With evGW@r2SCAN, we obtain for rhombohedral KIrS2 in R3m a theoretical band gap E_g of 2.31 eV.
With WC, we obtain for infinite-layer SrCuO2 in P4/mmm a density of electronic states g(E) within roughly 0.2 eV on either side of the Fermi level of 0.184 states/eV per atom and a Fermi-surface average of v_F of 6.577 10⁵ m/s.